First-principles data

- W2AlInO8 (C2/c): rSCAN mean density of states in a window of roughly ±0.4 eV centred on EF 0.403 states/eV per atom